monoclinic SrMgCl4 in P2/c; DFT-r2SCAN; total magnetic moment per atom 0.00 Bohr magnetons per atom
cubic K3Pt4Cd4 in I-43m; DFT-r2SCAN; bulk modulus B_0 47 GPa
K3Y(BO3)2 in Pnnm; DFT-r2SCAN; total magnetic moment per atom 0.00 Bohr magnetons per atom
hexagonal Ba2Mg6Pb3 in P-62m; DFT-r2SCAN; density 5.17 g/cm3; decomposition energy (negative if stable) 31 meV per atom; cohesive energy E_c 2.45 eV per atom; total density of states (TDOS) at E_F 0.31 per eV per atom
wadsleyite (dimagnesium silicate); DFT-r2SCAN; lattice thermal conductivity along the a axis at 300 K from the Boltzmann transport equation with r2SCAN 24.45 W/m-K; phonon thermal conductivity along b at 300 K from r²SCAN Boltzmann transport calculations 18.58 W/m-K; κ_ph ∥ c (300 K, BTE, r2SCAN) 17.80 W/m-K; Λ at κ_cum/κ_L = 0.5 (r2SCAN phonon BTE, 300 K) 67.6 nm; direction-averaged phonon thermal conductivity of the isotopically pure crystal at 300 K from the Boltzmann transport equation with r2SCAN 20.68 W/m-K; four-phonon contribution to the total scattering rate of heat-carrying phonons at 300 K (BTE, r2SCAN) 3.3 %; vs measured: Mg2SiO4 (forsterite, Pnma): thermal conductivity 3.3 W/(m K) (ceramic), thermal conductivity 5.573 W/(m K)
NbMo6 in R-3m; DFT-r2SCAN; spin polarization of the current (negative for minority spin) 0.00 %; smallest unscreened plasma frequency for any polarisation direction 7.15 eV; largest principal value of the plasma frequency tensor 7.63 eV; ρλ product 7.8 10⁻¹⁶ Ω m²; minimum ρλ over the transport axes 7.2 10⁻¹⁶ Ω m²; resistivity scaling figure of merit ρ_0 × λ (worst axis) 8.2 10⁻¹⁶ Ω m²
tetragonal LiSn4Se5 in I4/m; r²SCAN+rVV10; reflectance difference between polarizations at 633 nm 5 points
orthorhombic CaPdIn4 in Cmcm, (1 0 0) slab; DFT-r2SCAN; specific surface energy 0.83 J m-2
Pt3Si4 in C2/m, (112) surface; DFT-r2SCAN (remark: perhaps lowered by a distortion); specific surface energy 1.07 J m-2
cubic HfZrMo4 in F-43m; isotropic Eliashberg theory in r²SCAN; superconducting critical temperature T_c from the isotropic Eliashberg equations 0.0 K
monoclinic SnGeO4 in P2/c; r²SCAN+rVV10; bulk modulus B_0 233 GPa
rhombohedral ZnAl10O16 in R3m, (11-20) slab; DFT-r2SCAN; specific surface energy 1.88 J m-2